DFT results

At the rev-vdW-DF2 level, gaseous Cr(C11H10)(CO)3 (C11H10 has SMILES C1=CC2CC1c1ccccc12) (from the crystal with space group Pna21, 4 formula units per primitive cell) shows a dipole moment of 6.54 D, a lowest harmonic wavenumber of 22 cm-1 and a mean Cr-C bond length of 2.086 Å.